compound	symmetry	method	result	observed
Sr2PbZrO6	P2_1/c	r2SCAN	density 6.63 g/cm³; energy above competing phases 1 meV/atom; cohesive energy 5.66 eV/atom	-
MgZnGa	P6_3mc	r2SCAN	density 5.05 g/cm³; energy above competing phases 36 meV/atom; cohesive energy 2.13 eV/atom; states at Fermi level 0.31 per eV per atom	-
NaNbS2	P6_3/mmc	r2SCAN+rVV10	density 4.25 g/cm³; energy above competing phases 5 meV/atom; cohesive energy 4.96 eV/atom	-
boron monosulfide	R-3	r2SCAN	density 2.47 g/cm³; energy above competing phases 67 meV/atom; cohesive energy 4.96 eV/atom	-
Mg2AlC	R-3m	r2SCAN	density 2.25 g/cm³; energy above competing phases 68 meV/atom; cohesive energy 3.71 eV/atom; states at Fermi level 0.16 per eV per atom	-
Fe3Te	P4/nmm	r2SCAN	density 6.63 g/cm³; energy above competing phases 131 meV/atom; cohesive energy 4.00 eV/atom; states at Fermi level 0.92 per eV per atom	-
ordered SrThAs1.5P0.5	R-3m	r2SCAN+rVV10	density 6.44 g/cm³; energy above competing phases 5 meV/atom; cohesive energy 5.26 eV/atom	-
LaIrB	P21/c	r2SCAN	density 9.83 g/cm³; cohesive energy 6.55 eV/atom; states at Fermi level 0.253 per eV per atom	-
Hf2O	Pnnm	r2SCAN	density 13.55 g/cm³; energy above competing phases 51 meV/atom; cohesive energy 7.07 eV/atom; states at Fermi level 0.25 per eV per atom	-
Li3Y4MgSn4Bi4	P-42m	r2SCAN+rVV10	density 6.99 g/cm³; energy above competing phases 58 meV/atom; cohesive energy 3.71 eV/atom; states at Fermi level 0.45 per eV per atom	-
chalcopyrite zinc germanium arsenide	I-42d	r2SCAN	density 5.30 g/cm³; energy above competing phases -61 meV/atom; cohesive energy 3.00 eV/atom	density = 5.32 g/cm³ (chalcopyrite)
RuSi	Pnma	r2SCAN	density 7.99 g/cm³; energy above competing phases 83 meV/atom; cohesive energy 6.06 eV/atom; states at Fermi level 0.64 per eV per atom	RuSi (cubic): density = 8.246 g/cm³
lead carbonate	R3m	rev-vdW-DF2	density 6.71 g/cm³; energy above competing phases 17 meV/atom	PbCO3 (cerussite, Pnma): density = 6.55 g/cm³ (from specific gravity)
MnCoRuSb	F-43m	r2SCAN	density 9.79 g/cm³; energy above competing phases 43 meV/atom; cohesive energy 4.38 eV/atom; states at Fermi level 0.32 per eV per atom	-
Rb2HfTaON3	Pbca	r2SCAN	density 6.13 g/cm³; energy above competing phases 47 meV/atom; cohesive energy 5.70 eV/atom	-
perovskite-type YRh3B	Pm-3m	r2SCAN+rVV10	density 9.40 g/cm³; energy above competing phases -49 meV/atom; cohesive energy 6.44 eV/atom; states at Fermi level 0.61 per eV per atom	-